Calculated properties

Formula & Symmetry & System & Method & Result \\
\hline
Mg$_3$RuPd$_2$In$_3$ & P-62m, No. 189 & - & GGA-PBEsol & electronic DOS in a window of about ±0.4 eV centered on the Fermi energy 0.434 states/eV per atom; arithmetic mean of the Voigt and Reuss shear moduli 35.21 GPa; Hill-averaged Young's modulus 93.86 GPa; C$_{11}$ 158.9 GPa; C$_{12}$ 89.12 GPa; C$_{13}$ 70.14 GPa \\
V4CP2N & P-3m1 & - & HSE & electronic DOS in a window of about ±0.4 eV centered on the Fermi energy 0.413 states/eV per atom \\
La3Pt4 & R-3 & Pd substituting for Pt (site 2 of 3), 1 in 16 & GGA-PBEsol & electronic DOS in a window of about ±0.4 eV centered on the Fermi energy 0.495 states/eV per atom \\
VCrPd6 & P4/mmm & - & r²SCAN & electronic DOS in a window of about ±0.4 eV centered on the Fermi energy 0.964 states/eV per atom; DOS spin polarization near E$_F$ 48.89 %; largest local spin magnetic moment μ$_{spin}$ 3.552 Bohr magnetons \\
TaNi3 & Pm-3n & Ti substituting for Ta, 1 in 8 & r²SCAN+SOC & electronic DOS in a window of about ±0.4 eV centered on the Fermi energy 0.853 states/eV per atom \\
EuRhAl$_4$Si$_2$ & P4/mmm, No. 123 & $\mathrm{Ru_{Rh}}$ center, site fraction 1/4 & HISS & electronic DOS in a window of about ±0.4 eV centered on the Fermi energy 0.190 states/eV per atom; DOS spin polarization near E$_F$ 5.34 %; total magnetization of the cell 27.91 Bohr magnetons; largest local spin magnetic moment μ$_{spin}$ 6.940 Bohr magnetons \\
Sr$_2$AuZn$_4$Sn$_3$ & C222, No. 21 & $\mathrm{Cd_{Zn}}$ center (site 2 of 3), site fraction 1/12 & HSE & electronic DOS in a window of about ±0.4 eV centered on the Fermi energy 0.273 states/eV per atom \\
Ti$_4$Co$_7$Ge$_6$ & Im-3m, No. 229 & - & r²SCAN+rVV10+SOC & electronic DOS in a window of about ±0.4 eV centered on the Fermi energy 0.733 states/eV per atom \\
Nb$_2$Cr$_3$Si & R-3m, No. 166 & $\mathrm{V_{Cr}}$[0] center, 24-atom simulation cell & r²SCAN-L & electronic DOS in a window of about ±0.4 eV centered on the Fermi energy 0.807 states/eV per atom \\
Ti$_{12}$NiAl$_3$ & P4/mmm, No. 123 & $\mathrm{V_{Ti}}$[0] center (site 4 of 5), 32-atom simulation cell & r²SCAN & electronic DOS in a window of about ±0.4 eV centered on the Fermi energy 1.207 states/eV per atom \\
Hf$_4$ZrSe$_5$Te$_5$ & P3m1, No. 156 & - & SCAN+rVV10 & electronic DOS in a window of about ±0.4 eV centered on the Fermi energy 0.214 states/eV per atom \\
CoPtNi$_2$Al$_4$ & I4/mmm, No. 139 & $\mathrm{Pt_{Ni}}$[0] center, 32-atom simulation cell & HSE & electronic DOS in a window of about ±0.4 eV centered on the Fermi energy 0.186 states/eV per atom; DOS spin polarization near E$_F$ 16.77 %; total magnetization of the cell 8.253 Bohr magnetons; largest local spin magnetic moment μ$_{spin}$ 1.614 Bohr magnetons \\
Y$_4$AsTe$_3$ & Cmmm, No. 65 & - & optB88-vdW & electronic DOS in a window of about ±0.4 eV centered on the Fermi energy 0.464 states/eV per atom \\
Hf$_6$PtAl$_2$ & P-62m, No. 189 & $\mathrm{V_{Hf}}$[0] center (12-fold site), 27-atom simulation cell & r²SCAN & electronic DOS in a window of about ±0.4 eV centered on the Fermi energy 0.811 states/eV per atom \\
LaIrAl$_2$ & R3m, No. 160 & - & r²SCAN & electronic DOS in a window of about ±0.4 eV centered on the Fermi energy 0.640 states/eV per atom \\
NpB$_2$C & R-3m, No. 166 & $\mathrm{B_{C}}$[0] center, 24-atom simulation cell & r²SCAN & electronic DOS in a window of about ±0.4 eV centered on the Fermi energy 0.487 states/eV per atom; DOS spin polarization near E$_F$ 51.53 %; total magnetization of the cell 18.57 Bohr magnetons; largest local spin magnetic moment μ$_{spin}$ 3.246 Bohr magnetons \\
PtPdCu$_6$ & P4/mmm, No. 123 & $\mathrm{Cu_{Pd}}$[0] center, 32-atom simulation cell & HSE & electronic DOS in a window of about ±0.4 eV centered on the Fermi energy 0.228 states/eV per atom \\
Ca$_2$Pt$_4$CuSi$_3$ & P-4m2, No. 115 & $\mathrm{Cu_{Pt}}$[0] center (site 3 of 3), 30-atom simulation cell & HSE & electronic DOS in a window of about ±0.4 eV centered on the Fermi energy 0.413 states/eV per atom \\
Mn$_3$Ge$_2$ & R-3m, No. 166 & - & LDA & electronic DOS in a window of about ±0.4 eV centered on the Fermi energy 1.301 states/eV per atom; DOS spin polarization near E$_F$ 21.12 %; largest local spin magnetic moment μ$_{spin}$ 1.690 Bohr magnetons \\
Sc5O2 & P-1 & neutral O vacancy, 28-atom cell & LDA & electronic DOS in a window of about ±0.4 eV centered on the Fermi energy 1.147 states/eV per atom \\
ScHfPd$_4$Ga$_2$ & P-6m2, No. 187 & $\mathrm{V_{Ga}}$[0] center, 32-atom simulation cell & HSE & electronic DOS in a window of about ±0.4 eV centered on the Fermi energy 0.436 states/eV per atom \\
MnFe3Ni8 & Fmmm & - & GGA-PBEsol & electronic DOS in a window of about ±0.4 eV centered on the Fermi energy 1.038 states/eV per atom; DOS spin polarization near E$_F$ -26.64 %; largest local spin magnetic moment μ$_{spin}$ 2.845 Bohr magnetons \\
Sr$_4$MgZn$_3$ & I4/mmm, No. 139 & - & MS-B86bl & electronic DOS in a window of about ±0.4 eV centered on the Fermi energy 0.770 states/eV per atom \\
V5Se2S2 & C2/m & - & HISS & electronic DOS in a window of about ±0.4 eV centered on the Fermi energy 0.389 states/eV per atom \\
MnCo2Al & Fm-3m & Ir substituting for Co, 1 in 16 & GGA-PBEsol & electronic DOS in a window of about ±0.4 eV centered on the Fermi energy 0.674 states/eV per atom; DOS spin polarization near E$_F$ 68.39 %; total magnetization of the cell 32.08 Bohr magnetons; largest local spin magnetic moment μ$_{spin}$ 2.634 Bohr magnetons \\
Y$_6$CSe$_5$ & C2/m, No. 12 & - & r²SCAN+SOC & electronic DOS in a window of about ±0.4 eV centered on the Fermi energy 0.398 states/eV per atom \\
MnGaGe & P4/nmm, No. 129 & $\mathrm{In_{Ge}}$ center, site fraction 1/8 & GGA-PBEsol & electronic DOS in a window of about ±0.4 eV centered on the Fermi energy 0.548 states/eV per atom; DOS spin polarization near E$_F$ -30.30 %; largest local spin magnetic moment μ$_{spin}$ 1.930 Bohr magnetons \\
MoPd$_7$Rh & Fmm2, No. 42 & - & r²SCAN & electronic DOS in a window of about ±0.4 eV centered on the Fermi energy 0.936 states/eV per atom; mixing energy relative to MoPd$_8$ and MoRh$_8$ in the I4/mmm structure 12.74 meV/atom \\
Ru$_2$CoNi & Pmmm, No. 47 & - & BEEF-vdW & electronic DOS in a window of about ±0.4 eV centered on the Fermi energy 1.322 states/eV per atom; DOS spin polarization near E$_F$ -6.97 %; largest local spin magnetic moment μ$_{spin}$ 1.014 Bohr magnetons \\
Rh$_2$CuAl$_8$ & C2/m, No. 12 & - & optB88-vdW & electronic DOS in a window of about ±0.4 eV centered on the Fermi energy 0.297 states/eV per atom \\
Ca$_3$Pt$_2$Ni$_7$ & R-3m, No. 166 & $\mathrm{Ni_{Pt}}$[0] center, 36-atom simulation cell & LDA & electronic DOS in a window of about ±0.4 eV centered on the Fermi energy 1.115 states/eV per atom; DOS spin polarization near E$_F$ -4.09 %; largest local spin magnetic moment μ$_{spin}$ 0.122 Bohr magnetons \\
Hf$_6$GaSb$_2$ & P-62m, No. 189 & $\mathrm{Pb_{Sb}}$ center, site fraction 1/6 & optB88-vdW & electronic DOS in a window of about ±0.4 eV centered on the Fermi energy 0.413 states/eV per atom \\